Simulation summary

Q: What does HISS+SOC give for TiHfPb2O6 (Imm2) (under 4 GPa pressure)?
A: The lowest optical phonon at the zone centre (negative if imaginary) is 52.27 cm⁻¹.

Q: What does r2SCAN give for Ti3Se (Cmcm)?
A: The lowest optical phonon at the zone centre (negative if imaginary) is 102.3 cm⁻¹.

Q: What does PBEsol give for ZnV5 (Cmmm) (remark: without LO-TO splitting)?
A: The top optical phonon is 301 cm-1.

Q: What does r2SCAN give for Rh2TaHf3 (P4/mmm)?
A: The volume is 18.0 Å³/atom.

Task: estimate the DD-r2SCANH result for Rb2AgF3 (Immm).
Answer: theoretical band gap 6.83 eV

Q: What does LDA give for KCsBr2 (Fm-3m) (remark: without LO-TO splitting)?
A: The top optical phonon is 91 cm-1.

Q: What does PBEsol give for LiK2F3 (C2/c) (remark: doubtful)?
A: The hole mass (harmonic mean over directions) is 2.467 m_e.

Task: estimate the PBEsol+DMFT result for ScLaRu2Sn2 (P4mm).
Answer: largest lasting moment of a d shell in the paramagnet 0.037 μB, largest instantaneous moment of a d shell 1.464 μB and mass enhancement of the quasiparticles 1.053

Q: What does r2SCAN give for ScLuN2 (P3m1)?
A: The density is 8.350 g/cm³, the mean distance to the nearest neighbour is 2.301 Å, the lattice constant a is 3.268 Å, the lattice constant c is 15.99 Å and the mean distance from the Lu site to its 6 nearest neighbours is 2.337 Å.

Task: estimate the PET-OMat-S (machine-learned potential) result for La2RuPd (Amm2).
Answer: energy of formation -0.47 eV/atom

Q: What does BEEF-vdW give for 3R-InSe (under biaxial strain of -3% in the (0001) plane)?
A: The volume is 31.8 Å³/atom.

Q: What does M06-SX give for Zn3Mg2SSe4 (R3m)?
A: The theoretical band gap is 2.83 eV.

When MoO3 (Pnma) is measured, the electronic permittivity is 5 (300 K, average over directions) and the refractive index is 2.3.
Q: What does HLE16 give for MoO3 (P63)?
A: The mean electronic relative permittivity is 5.784, the long-wavelength refractive index (mean over directions) is 2.405 and the birefringence (extraordinary less ordinary index) is -0.101.

Q: What does PET-OMat-S (machine-learned potential) give for MoP4 (C2/m)?
A: The volume is 16.4 Å³/atom.

Task: estimate the r2SCAN result for Sn2Au (R-3m).
Answer: density of states within about 0.2 eV of the Fermi level 0.482 states/eV per atom and mean Fermi velocity 9.821 10⁵ m/s

In experiments on unstrained InGaZnO4 (phase not stated), the electronic permittivity is 3.6.
Q: What does PBEsol give for InGaZnO4 (R3m) (-1.5% uniaxial strain along [11-20]) (remark: doubtful)?
A: The mean electronic relative permittivity is 4.614 and the long-wavelength refractive index (mean over directions) is 2.148.